Calculated properties

[hybrid DFT (HSE06)] zinc blende indium arsenide, point defect Pd(i): distance from the Pd atom to its nearest neighbour, As (charge +1) = 2.54 Å, distance from the Pd atom to its nearest neighbour, As (charge 0) = 2.57 Å